{"formula": "CH₃CHOH adsorbed on Ir(111) already carrying 2.9 CH₂CHCH₂ adsorbates per square nanometre", "case": "in-plane cell area 1.03 nm²", "xc": "rev-vdW-DF2", "net Bader charge on the adsorbate [e]": -0.12, "work function change on adsorption [eV]": 0.03, "highest harmonic wavenumber of the adsorbate [cm-1]": 3441}
{"formula": "(CH3)3CNH2 adsorbed on Ru(0001) precovered with 11.8 F per nm²", "case": "1.02 nm² cell", "xc": "rev-vdW-DF2", "net Bader charge on the adsorbate [e]": 0.40, "work function change on adsorption [eV]": -1.01, "highest harmonic wavenumber of the adsorbate [cm-1]": 3250}
{"formula": "EtOH adsorbed on Cu(100), with half a layer of Cl in fourfold hollows (c(2×2))", "case": "undissociated, 0.99 molecules/nm²", "xc": "r2SCAN+rVV10", "net Bader charge on the adsorbate [e]": 0.00, "work function change on adsorption [eV]": -0.28}
{"formula": "Cl adsorbed at the Si termination of PtSi(011) (b < a < c axis convention) in the presence of 5.1 pre-adsorbed Cl per nm²", "case": "in-plane cell area 1.58 nm²", "xc": "rev-vdW-DF2", "remark": "the surface itself rearranges; the layer rearranges into a higher form than its reference, and a lower one may exist", "net Bader charge on the adsorbate [e]": -0.71, "work function change on adsorption [eV]": 0.02, "highest harmonic wavenumber of the adsorbate [cm-1]": 341}